Calculated properties

Within ωB97M-V//PBE0-D3(BJ), gaseous Cu(acnac)2 (acnac: 4-methylamino-3-penten-2-onato) is found to have a ground-state multiplicity of 2.
Within r2SCAN meta-GGA, the O atom (of those within 4 Å) whose 1s level changes most at interstitial H (charge -1) in low-density amorphous InGaZnO<sub>4</sub> (5.53 g/cm³) (remark: such values missed their lab check; a learned potential made the glass; some sites include a lasting rearrangement of the glass; most sites probably have a lower form) is found to have a size of the quadrupole coupling C_Q of ¹⁷O (mean over the 4 sites where it's bonded to 2 In, 1 Ga and 1 Zn) of 2.87 MHz.
Within HSE06 on r2SCAN geometries, an additional copper atom in the amorphous Y<sub>2</sub>O<sub>3</sub> matrix (charge -1, Fermi level at mid-gap, mean over cells' lowest sites) (remark: not checked against measurements; a learned potential made the glass; charge or spin leaves the guest in some cells; the glass settled further in some cells) is found to have a solution energy relative to a free Cu atom of -0.28 eV.
gaseous AlMe2(tBu) (name: (tert-butyl)dimethylaluminium) was studied in B2GP-PLYP-D3(BJ)//ωB97X-D3(BJ), where its first vertical ionization energy equals 8.48 eV and its first adiabatic ionization energy equals 7.64 eV.
gaseous IrFCl3 (name: trichlorofluoroiridium) was studied in binary-encounter-Bethe (BEB) theory on Hartree-Fock orbitals with an ωB97M-V threshold (remark: not checked against measurements; its ionization threshold is unsure; Hartree-Fock's electronic state may differ from DFT's), where its total electron-impact ionization cross section at 12 eV equals 0.0613 Å², its total electron-impact ionization cross section at 15 eV equals 0.866 Å², its total electron-impact ionization cross section at 20 eV equals 3.67 Å², its total electron-impact ionization cross section at 30 eV equals 8.13 Å², its total electron-impact ionization cross section at 50 eV equals 12.2 Å² and its total electron-impact ionization cross section at 70 eV equals 13.2 Å².
Within ωB97M-V//ωB97X-D3(BJ), gaseous RuO2F (name: fluorodioxoruthenium) is found to have an E<sub>elec</sub>(S = 3/2) − E<sub>elec</sub>(S = 1/2) of 0.34 eV.
Within rev-vdW-DF2//r2SCAN+rVV10, the etch step F2(g) → F (on a further Ge) + F (on its neighbour Ge and a further Ge), with the surface's Ge-Ge parted (the first reaction of F2 near the Si-Ge back bond of (*Ge)2SiF2; once the site has reacted with 1 F2) on Si0.5Ge0.5(100)-(2×1), with one F on each dimer atom (at a site where one Ge atom starts bonded to Si at 2.37, Ge at 2.43, Ge at 2.44, Ge at 2.44 Å, 1.22 nm² cell) (remark: not checked against measurements; one random arrangement of the alloy) is found to have an energy of adsorption before the reaction step (negative if bound) of -0.14 eV and an energy of reaction, separated reactants to product of -4.48 eV.
Within r2SCAN with HSE06 band edges, an interstitial H atom in B3 AlP (with the pure elements as reservoirs) (remark: not checked against measurements) is found to have an energy of defect formation with the Fermi level at the gap centre of 1.26 eV and a defect charge state q (E<sub>F</sub> at midgap) of 1 e.
[Ga(H<sub>2</sub>O)<sub>6</sub>]^3+ + NO<sub>2</sub>^- <=> [Ga(NO<sub>2</sub>)(H<sub>2</sub>O)<sub>5</sub>]^2+ + H<sub>2</sub>O (aqueous) (ligand, in any protonation state: nitrite) was studied in r2SCAN-D4/SMD//B3LYP-D4 with no outer waters (remark: the same calculation in ωB97M-V/SMD missed its lab check; the method's mean absolute error on like measurements is 8.8 log units), where its log10 of the stability constant at 25 °C equals 7.9.
F⁻ attack on a Si(OH)<sub>3</sub>-GeH<sub>3</sub> cluster representing SiGe with Si–Ge bond rupture in aqueous medium (3 further explicit waters, etchant at 1 mol/L, associative path) was studied in r2SCAN-D4/SMD//B3LYP-D4 (remark: this method missed its lab check; ωB97M-V's barriers for Ge and SiGe are far above those from measured etch rates), where its ΔG‡ at 25 °C (maximum rise in G from the reactants or any prior minimum) equals 30.6 kJ mol⁻¹ and its decadic logarithm of the Eyring–Polanyi rate per bond in s⁻¹ at 25 °C with etchant at 1 mol dm⁻³ equals 7.4.
Within HSE06 hybrid DFT, interstitial Au in Si2ON2 in Cmc21 (with the pure elements as reservoirs) (remark: a lower state may be missing; not checked against measurements) is found to have an energy of defect formation with the Fermi level at the gap centre of 4.18 eV, a defect charge state q (E<sub>F</sub> at midgap) of 1 e, a charge-state +1 formation energy (E<sub>F</sub> at the VB maximum) of 0.88 eV, a charge-state 0 formation energy (E<sub>F</sub> at the VB maximum) of 4.58 eV and a charge-state -1 formation energy (E<sub>F</sub> at the VB maximum) of 8.63 eV.
The etch step *TiCl2 + *O + HF(g) + HF(g) → *TiCl2-F + *O-H + HF(g) (HF splitting its H-F bond over TiCl2 and O, with a second HF as the proton's relay) on (110)-oriented rutile TiO<sub>2</sub> whose chlorinated surface holds 2.6 terminal and 2.6 bridging Cl ligands per square nanometre (at a site where one Ti atom starts bonded to O at 1.83, O at 1.84, O at 1.96, O at 2.01, Cl at 2.47, Cl at 2.50 Å, 1.15 nm² cell) was studied in ωB97M-V//r2SCAN+rVV10 (remark: not checked against measurements; a barrierless path may exist; a higher saddle may lie on the way; includes the strain of a crowded layer; sensitive to the slab's thickness; the barrier may be largely the molecule's release from another site; the saddle covers only a later part of the step), where its E(TS) − E(adsorbed state) equals 1.68 eV and its transition state energy with respect to the separated reactants equals -0.10 eV.
The reaction O-H* + Ru(EtCp)2 → O-Ru(EtCp)* + EtCpH (Ru(EtCp)2 = bis(ethylcyclopentadienyl)ruthenium) at a full inhibitor layer of 2,2,6,6-tetramethyl-3,5-heptanedione (enol) (bound by Hthd + OH* → C11H19O2* + H2O; 1.4 per nm²), less one molecule per cell, on amorphous SiO<sub>2</sub> with 4.1 OH/nm² (1.45 nm² cell, gas at 10 Pa) was studied in transition-state theory on ωB97M-V//r2SCAN+rVV10 (remark: not checked against measurements; one patch of a glass that a learned potential made; the slab has a lower form; with estimated vibrations), where its Arrhenius activation energy E<sub>a</sub> with the adsorbed state as initial state, T = 250 °C equals 1.80 eV, its log10 of the rate constant from the adsorbed state in s⁻¹ at 250 °C equals -4.1, its log10(k_−1/s⁻¹) for the reverse step at 250 °C equals 4.1, its activation energy from the local Arrhenius slope for gaseous product desorption at 250 °C equals 1.91 eV, its common logarithm of k<sub>des</sub> in s⁻¹ for the volatile product at 250 °C equals -2.8 and its log10 of forward reaction events per site per second at 250 °C, disregarding the reverse reaction equals -8.7.
Within r2SCAN molecular dynamics, the recoil ejection of O from the surface of initially bare TiN(100), then modified (N replaced by O: 2.8 per nm²) (kick along the outward normal to the O atom, which has 5 O-Ti bonds to the surface and lies 0.14 Å below the highest atom, 0.71 nm² cell at 0 K) (remark: not checked against measurements; from the kinematics of one elastic head-on hit from behind, so not a sputtering threshold) is found to have a He ion energy required to give the threshold recoil in a head-on elastic collision of 14.1 eV, a Ne ion energy required to give the threshold recoil in a head-on elastic collision of 9.17 eV, an Ar ion energy required to give the threshold recoil in a head-on elastic collision of 11.1 eV, a Kr ion energy required to give the threshold recoil in a head-on elastic collision of 16.8 eV, a Xe ion energy required to give the threshold recoil in a head-on elastic collision of 23.4 eV and an electron beam energy at the knock-on threshold of 62.2 keV.
The band of the scissor of CH2 bonded to C and N (mixed with the antisymmetric deformation of CH3 bonded to C; antisymmetric deformation of CH3 bonded to N; 2 modes per cell) at the reacting site after the step Hf(NEtMe)4 → Hf(NEtMe)3* + NEtMe* on unpassivated Si(100) reconstructed into asymmetric dimers with p(2×2) periodicity (1.2 nm² cell) was studied in rev-vdW-DF2 (remark: the product may have lower forms), where its harmonic vibrational frequency (intensity-weighted average) equals 1411 1/cm.
the gas-phase reaction BHEt2 → BHEt + Et was studied in r2SCAN-D4//PBE0-D3(BJ) (remark: not checked against measurements), where its BDE at 298 K equals 387.6 kJ mol⁻¹.
electron-impact ion-pair formation from gas-phase InF<sub>2</sub>(NH<sub>2</sub>) giving InF(NH<sub>2</sub>)⁺ and F⁻ was studied in ωB97M-V//ωB97X-D3(BJ) (remark: not checked against measurements), where its thermodynamic energy threshold E<sub>thr</sub> at 0 K equals 9.04 eV.
cyclo[C(O)CCHCHCH]* → CHCHCHCCO* on Cu(111) was studied in optB88-vdW//rev-vdW-DF2 (remark: the same calculation in rev-vdW-DF2 missed its lab check), where its barrier height from the adsorbed reactant to the transition state equals 1.41 eV.
the reaction CNH2* → CNH* + H* on Al-terminated θ-CuAl2(001) was studied in harmonic transition-state theory on RPBE//rev-vdW-DF2, where its log10(k<sub>f</sub>/s⁻¹) at 200 °C equals 0.7, its log10(k<sub>f</sub>/s⁻¹) at 300 °C equals 2.9, its log10(k<sub>f</sub>/s⁻¹) at 400 °C equals 4.4 and its log10(k<sub>rev</sub>/s⁻¹) at 300 °C, per site at unit coverages equals 3.1.
the cleavage by aqueous HCl of the Nb–N bond in a NbO(OH)2-NHNbO(OH)2 cluster modeling the oxidized surface of niobium nitride (with 3 extra waters treated explicitly, 1 mol L⁻¹ preassembled etchant, metal first coordinates the incoming group) was studied in ωB97M-V/C-PCM//B3LYP-D4 (remark: this method missed its lab check; no saddle was found, so a constrained structure stands in for it; includes the metal's uptake of water; the metal may hold too few waters; forms with a further bridge, which can be much lower, were left out), where its ΔG of TS2 vs. separated reactants (Nb–N cleavage, 25 °C) equals -78.4 kJ mol⁻¹.
The reaction N-H* + Ru(EtCp)(dmpd) → N-Ru(dmpd)* + EtCpH (Ru(EtCp)(dmpd) = (2,4-dimethylpentadienyl)(ethylcyclopentadienyl)ruthenium) at a full inhibitor layer of acetic acid (bound by AcOH + NH2* → C2H3O2* + NH3; 4.3 per nm²) on a-Si<sub>3</sub>N<sub>4</sub> with 4.3 NH<sub>2</sub>/nm² and 4.3 NH/nm² (1.16 nm² cell, gas at 10 Pa) was studied in transition-state theory on HSE06-D3(BJ)//r2SCAN+rVV10 (remark: not checked against measurements; a spectator ligand has slipped on or left its metal; its edge-sharing tetrahedra may be unusually reactive; one patch of a glass that a learned potential made; the slab has a lower form; with estimated vibrations), where its log₁₀ of the net reaction rate per surface site (s⁻¹) at 150 °C, side reactions ignored equals -35.4, its log₁₀ of the net reaction rate per surface site (s⁻¹) at 250 °C, side reactions ignored equals -29.1 and its log₁₀ of the net reaction rate per surface site (s⁻¹) at 350 °C, side reactions ignored equals -24.8.
a free-standing (100) slab of tetragonal (P42/nmc) ZrO<sub>2</sub> with 8 cation layers (indexed on a 3.6 × 3.6 × 5.2 Å cell, with 5 H2O taken up on each face per 37 Å² cell) was studied in r2SCAN+rVV10 (remark: not checked against measurements; some molecules are loosely bound and turn easily; sensitive to the arrangement of H; the k-mesh can miss a band edge), where its average ionization potential of the two surfaces equals 6.05 eV, its mean electron affinity of the two faces equals 1.42 eV and its calculated energy gap (counting any surface states) equals 4.64 eV.
Sc-doped layered hexagonal GaN (8.33% of cation sites, layers held flat) (clamped to the wurtzite phase's (0001) plane at -1% biaxial strain, one quasi-random Ga44Sc4N48 cell) was studied in DFT (PBEsol) (remark: not checked against measurements), where its unit-cell dimension a equals 3.178 angstrom and its c lattice parameter equals 5.160 angstrom.
the elementary step SiBr<sub>3</sub>CH<sub>3</sub>* + * → SiBr<sub>3</sub>* + CH<sub>3</sub>* on Si-terminated TiSi<sub>2</sub>(111) in the C54 phase was studied in rev-vdW-DF2, where its C-Si bond length in the transition state (breaking bond) equals 2.64 angstrom, its TS imaginary mode frequency with a frozen slab (absolute value) equals 214 1/cm, its net Bader charge of the adsorbate at the transition state equals -0.49 e and its zero-point energy contribution to the forward activation barrier equals -0.07 eV.
the pre-reaction complex of the gas-phase ligand exchange ReCl<sub>5</sub> + Si<sub>2</sub>H<sub>6</sub> → ReHCl<sub>4</sub> + SiH<sub>3</sub>SiH<sub>2</sub>Cl (triplet) was studied in ωB97X-V, where its internuclear distance R(Re–Si) of the additional bond between the two reactant fragments equals 3.31 angstrom, its bond order (Mayer) of the additional Re···Si bonding interaction between the reactants equals 0.17, its Hirshfeld charge of the first reactant fragment equals -0.11 e and its sum of atomic spin populations over the first reactant equals 2.00.
Within transition-state theory on RPBE, a single Mo adatom at an A step (with a square microfacet) of Co(0001) (remark: the same calculation in r2SCAN+rVV10 missed its lab check on barriers; functionals disagree on its spin) is found to have a Γ<sub>hop</sub> per path on the terrace at 25 °C of 2.9e+07 s⁻¹, a Γ<sub>hop</sub> per path on the terrace at 100 °C of 3e+08 s⁻¹, a Γ<sub>hop</sub> per path on the terrace at 250 °C of 4.2e+09 s⁻¹ and a Γ<sub>hop</sub> per path on the terrace at 400 °C of 1.9e+10 s⁻¹.
a system of two uncharged Pd atoms in free space (lowest electronic state found, head-on collision, by centre-of-mass energy) was studied in scalar-relativistic CCSD(T) (remark: not checked against measurements), where its distance of closest approach at 1000 eV equals 0.699 angstrom and its distance of closest approach at 3000 eV equals 0.502 angstrom.
Within r2SCAN+rVV10//rev-vdW-DF2, the reaction of surface-bound Mo(NH)Br<sub>4</sub> with one hydrogen adatom that leaves Mo(NH)Br<sub>3</sub> and HBr adsorbed on the Mo/N-terminated (001) face of beta-phase Mo<sub>2</sub>N (remark: this method puts whole depositions too far uphill; the program warned about an electronic state) is found to have a ΔE<sub>r</sub> (each adsorbed species calculated separately) of 1.39 eV.
the cleavage of the Ge–Ge bond in Ge(GeH<sub>3</sub>)<sub>3</sub>-GeH<sub>3</sub> (Ge cluster model) by F⁻ in aqueous solution (3 further explicit waters, etchant at 1 mol/L, direct path with no adduct) was studied in ωB97M-V/C-PCM//B3LYP-D4 (remark: this method missed its lab check; ωB97M-V's barriers for Ge and SiGe are far above those from measured etch rates), where its ΔG‡ at 25 °C (maximum rise in G from the reactants or any prior minimum) equals 164.6 kJ mol⁻¹ and its decadic logarithm of the Eyring–Polanyi rate per bond in s⁻¹ at 25 °C with etchant at 1 mol dm⁻³ equals -16.0.
Within r2SCAN+rVV10//rev-vdW-DF2, Ru(C6H6)(chd) adsorbed on Al-terminated RuAl(100) (chd: 1,3-cyclohexadiene) (remark: the same calculation in rev-vdW-DF2 missed its lab check) is found to have an adsorption energy E<sub>ads</sub> (negative = bound) of -0.68 eV and a formation energy (reference species: Ru(s), CH<sub>4</sub>(g), H<sub>2</sub>(g)) of 14.74 eV.
Ba<sub>3</sub>Ge<sub>5</sub> in Cmcm (r2SCAN structure, axes b < a < c) was studied in DFT (PBEsol), where its (ρ₀λ)_a, constant mean free path equals 40.2 ×10⁻¹⁶ Ω m², its b-axis ρ₀λ figure of merit in the constant-mean-free-path approximation equals 38.0 ×10⁻¹⁶ Ω m², its resistivity–mean free path product for transport along c, constant-λ approximation equals 32.1 ×10⁻¹⁶ Ω m² and its constant-mean-free-path ρλ (harmonic mean over the three principal axes) equals 36.5 ×10⁻¹⁶ Ω m².
Within r2SCAN+rVV10, the reaction SiH2Cl2(g) → SiH2Cl* + Cl* (dissociative adsorption) at the two atoms of one dimer (bare Si and bare Si) on H-terminated Si(001)-(2×1) apart from the reaction site, with one subsurface C atom directly below the reaction site (2.36 nm² cell) (remark: not checked against measurements) is found to have an energy of adsorption before reaction, with negative values for bound states of -0.44 eV and a product energy referenced to the separated reactants of -2.50 eV.